{"formula": "film of NbN(100) (Fm3̄m) on InGaP₂(112) (P4̄m2) [zincblende (110)]", "xc": "r2SCAN+rVV10", "remark": "this method failed a lab check: work of separation", "ideal work of separation [J/m²]": 1.28}